Al5 Si1(10-10) surface (space group P-62m), 12.7 Å thick film by LDA (remark: doubtful) => density of states N(E) averaged over approximately EF ± 0.2 eV 0.421 states/eV per atom
Co2Ni2PdPt5Cu6 (space group P1) by LDA (remark: doubtful: it includes the strain energy of another functional's geometry) => formation energy per atom 0.04 eV/atom
Pt2ZnAu (space group C2/c) by r2SCAN+SOC => density of states N(E) averaged over approximately EF ± 0.4 eV 0.456 states/eV per atom, mixing enthalpy with respect to Pmmn PtZn and Pmmn PtAu -11.77 meV/atom
Al1 Mo12 Ti1 (space group P2/m) by EAM (force field) => bulk modulus B 211 GPa
stannite copper cobalt tin sulfide, Cu-site Pb, sublattice concentration 1/8 by r²SCAN => calculated occupied-unoccupied gap 0.000 eV
Pd3Au8 (space group C2/m), neutral Au interstitial, 33-atom cell by HSE => density of states N(E) averaged over approximately EF ± 0.4 eV 0.236 states/eV per atom
Ca1 Cl3 Li1 (space group R3c), Ca-site Y, sublattice concentration 1/6 by PBE0-1/3 => calculated largest energy gap near the Fermi level 5.932 eV, calculated occupied-unoccupied gap 2.527 eV, total spin moment per cell 1 μ_B, maximum atom-resolved spin moment 0.538 μ_B
Sb1 Se1 Te1 (space group C2/m) by mTASK => CBM effective mass 0.26 m0
I2 Rb1 Tl1 (space group R-3m), Tl-site Pb, sublattice concentration 1/7 by HISS => calculated largest energy gap near the Fermi level 2.807 eV, calculated occupied-unoccupied gap 1.044 eV, total spin moment per cell 1 μ_B, maximum atom-resolved spin moment 0.513 μ_B
FeNi2 (space group Cmcm), (001) surface, 5.2 Å film by HISS (remark: doubtful: it includes the strain energy of another functional's geometry) => surface formation energy 1.53 J m-2
wurtzite cadmium telluride, Te-site Ge, 5.56% Ge-doped by GGA-PBEsol => calculated largest energy gap near the Fermi level 0.436 eV, calculated occupied-unoccupied gap 0.000 eV [experimental value: CdTe (hexagonal, P63mc): optical gap = 1.41 eV (SILAR-grown polycrystalline film, 272 nm thick, grain size about 22 nm)]
Pt2 S1 Se3 Sn1 Te2 (space group Cm) by MS1 (remark: doubtful: it includes the strain energy of another functional's geometry) => mixing enthalpy with respect to Cm SnPt2SSe5 and Cm SnPt2STe5 -0.213 meV/atom
UPtSn (space group P-62m), (10-10) surface, 12.6 Å film by GGA-PBEsol => surface formation energy 1.38 J m-2
BaSi4O9 (space group P-6c2), Cu substituting for Si (6-fold site), 1 in 8 by HSE => calculated largest energy gap near the Fermi level 3.471 eV, calculated occupied-unoccupied gap 0.289 eV, total spin moment per cell 1 μ_B, maximum atom-resolved spin moment 1.055 μ_B
Ge6 Ir4 La1(001) surface (space group I-42m), 8.9 Å thick film by LDA => E_vac − EF 4.84 eV
Co1 Ge1 U1(010) surface (space group Pnma), 8.7 Å thick film by BEEF-vdW => E_vac − EF 4.02 eV